| Crystal | System | Theory | Remark | Result |
|---|---|---|---|---|
| amorphous SiO2 with 4.1 OH per nm² | MoO2Cl2 adsorbed on a full inhibitor layer of pyridine (bound by pyridine → pyridine*; 2.1 per nm²), less one molecule per cell,, 1.45 nm² cell, gas at 10 Pa | transition-state theory on optB88-vdW//r²SCAN+rVV10 | not checked against measurements; one patch of a glass that a learned potential made; the slab has a lower form; with estimated vibrations | log10 of the fractional coverage of physisorbed or chemisorbed intact molecules in equilibrium with the gas at 400 °C, not counting reactions -5.2 |
| amorphous Si3N4 with 4.3×10¹⁴ cm⁻² NH2 and 4.3×10¹⁴ cm⁻² NH | dicarbonyl(cyclopentadienyl)(ethyl)ruthenium adsorbed on a full inhibitor layer of acetylacetone (enol) (bound by Hacac + NH2* → C5H7O2* + NH3; 3.4 per nm²), less one molecule per cell,, 10 Pa gas pressure, 1.16 nm² cell | transition-state theory on r²SCAN+rVV10 | not checked against measurements; one patch of a glass that a learned potential made; the slab has a lower form; with estimated vibrations | log10 of the fractional coverage of physisorbed or chemisorbed intact molecules in equilibrium with the gas at 250 °C, not counting reactions -6.7 |
| a-Al2O3 (7.2 OH/nm²) | Mo(CO)6 adsorbed on a full inhibitor layer of CF3COOH (bound by CF3COOH + OH* → C2O2F3* + H2O; 3.6 per nm²), 10 Pa gas pressure, 1.11 nm² cell | transition-state theory on ωB97M-V//r²SCAN+rVV10 | not checked against measurements; one patch of a glass that a learned potential made; the slab has a lower form; with estimated vibrations | log10 of the fractional coverage of physisorbed or chemisorbed intact molecules in equilibrium with the gas at 250 °C, not counting reactions -7.1 |
| clean ruthenium (0001) surface | RuO4 adsorbed on a full inhibitor layer of trichloro(propyl)silane (bound by Si(nPr)Cl3 → SiC3H7Cl* + 2 Cl*; 1.3 per nm²), less one molecule per cell,, 10 Pa gas pressure, 1.57 nm² cell | transition-state theory on optB88-vdW//r²SCAN+rVV10 | not checked against measurements; with estimated vibrations | log10 of the fractional coverage of physisorbed or chemisorbed intact molecules in equilibrium with the gas at 250 °C, not counting reactions 0.0 |
| clean tungsten (110) surface | HfI4 adsorbed on a full inhibitor layer of 3-hexyne (bound by hexyne → C6H9* + ½ H2; 3.4 per nm²), 10 Pa gas pressure, 1.48 nm² cell | transition-state theory on optB88-vdW//r²SCAN+rVV10 | not checked against measurements; with estimated vibrations | log10 of the fractional coverage of physisorbed or chemisorbed intact molecules in equilibrium with the gas at 250 °C, not counting reactions -7.9 |
| clean (100)-oriented TiN surface | RuO4 adsorbed on a full inhibitor layer of trichloro(propyl)silane (bound by Si(nPr)Cl3 → SiC3H7Cl2* + Cl*; 1.7 per nm²), 10 Pa gas pressure, 1.78 nm² cell | transition-state theory on r²SCAN+rVV10 | not checked against measurements; its electronic state is in doubt; with estimated vibrations | log10 of the fractional coverage of physisorbed or chemisorbed intact molecules in equilibrium with the gas at 250 °C, not counting reactions 0.0 |
| a-HfO2 (6.7 OH/nm²) | tetrakis(ethylmethylamido)hafnium adsorbed on a full inhibitor layer of aniline (bound by aniline + OH* → C6H6N* + H2O; 4.2 per nm²), less one molecule per cell,, 10 Pa gas pressure, 1.19 nm² cell | transition-state theory on HSE06-D3(BJ)//r²SCAN+rVV10 | not checked against measurements; crowded by its periodic images; one patch of a glass that a learned potential made; with estimated vibrations | log10 of the fractional coverage of physisorbed or chemisorbed intact molecules in equilibrium with the gas at 250 °C, not counting reactions -7.5 |
| clean copper (111) surface | tricarbonyl(2,3-dimethylbutadiene)ruthenium adsorbed on a full inhibitor layer of ethanol (bound by EtOH → C2H5O* + ½ H2; 4.7 per nm²), less one molecule per cell,, 10 Pa gas pressure, 1.48 nm² cell | transition-state theory on r²SCAN+rVV10 | not checked against measurements; with estimated vibrations | log10 of the fractional coverage of physisorbed or chemisorbed intact molecules in equilibrium with the gas at 250 °C, not counting reactions -8.4 |